VMnB3 (Cmcm), (131) surface / r²SCAN / γ_surf 2.44 J m-2
defect chalcopyrite Ga2HgS4 (No. 82), (103) surface / r²SCAN+rVV10 / γ_surf 0.69 J m-2
Au2Y5 (No. 15), (11-1) surface / r²SCAN / γ_surf 1.16 J m-2
Bi13O20 (I23), (110) surface / r²SCAN / γ_surf 0.54 J m-2
Ta4GaC3 (P63/mmc), (10-10) surface / r²SCAN / γ_surf 2.31 J m-2
In2STe2 (No. 160), (11-23) surface / r²SCAN+rVV10 / γ_surf 0.29 J m-2
AlB2-type B2Sc, (10-12) surface / r²SCAN / γ_surf 3.07 J m-2
CaH8La3 (No. 221), (211) surface / r²SCAN / γ_surf 0.97 J m-2
CuTe2Zn (No. 122), (116) surface / r²SCAN+rVV10 / γ_surf 0.54 J m-2
BaBe2N2 (I4/mcm), (001) surface / r²SCAN (remark: may be polar) / γ_surf 1.69 J m-2
S8Zr21 (No. 87), (410) surface / r²SCAN (remark: perhaps lowered by a distortion) / γ_surf 1.67 J m-2
rutile O2Ti (No. 136), (110) surface / r²SCAN+U+rVV10 / γ_surf 1.07 J m-2 [experiment: O2Ti (rutile, P42/mnm): mean surface energy 2.2 J/m² (calorimetry)]
Ti2Mn3Ge (P63/mmc), (10-11) surface / r²SCAN / γ_surf 1.99 J m-2
D023 MnPd3, (114) surface / r²SCAN / γ_surf 1.51 J m-2
LiMoO4Rb (No. 173), (10-10) surface / r²SCAN / γ_surf 0.34 J m-2
CaLi2O4Si (No. 121), (101) surface / r²SCAN / γ_surf 1.17 J m-2
Al3Th2Ti (No. 166), (10-11) surface / r²SCAN / γ_surf 1.48 J m-2
Na2PRb (No. 225), (210) surface / r²SCAN+rVV10 / γ_surf 0.46 J m-2
Fe4GaMn (No. 164), (0001) surface / r²SCAN / γ_surf 2.26 J m-2
Cd5Se4Te (No. 82), (130) surface / r²SCAN / γ_surf 0.44 J m-2
LiPtZn3 (No. 198), (111) surface / r²SCAN / γ_surf 1.00 J m-2
HfN6Zr5 (No. 193), (11-21) surface / r²SCAN / γ_surf 2.24 J m-2
Ti6Pd7Al16 (Fm-3m), (100) surface / r²SCAN / γ_surf 1.77 J m-2
CaCo2Ge2 (I4/mmm), (103) surface / r²SCAN / γ_surf 1.16 J m-2
Ba(SCN)2 (C2/c), (100) surface / r²SCAN / γ_surf 0.18 J m-2
FeO6SbTi (No. 102), (110) surface / r²SCAN+U / γ_surf 0.99 J m-2
Cu2RbS3 (No. 12), (111) surface / r²SCAN / γ_surf 0.14 J m-2
In2Te8Zn5 (No. 119), (211) surface / r²SCAN+rVV10 (remark: perhaps lowered by a distortion) / γ_surf 0.51 J m-2
inverse spinel Al2NiO4 (No. 74), (013) surface / r²SCAN+U (remark: may be polar) / γ_surf 1.75 J m-2
AuGaHf (No. 187), (10-12) surface / r²SCAN / γ_surf 1.66 J m-2
GaTe2Tl (No. 140), (110) surface / r²SCAN+rVV10 (remark: may be polar) / γ_surf 0.60 J m-2
MnSSe4Zn4 (No. 44), (110) surface / r²SCAN / γ_surf 0.60 J m-2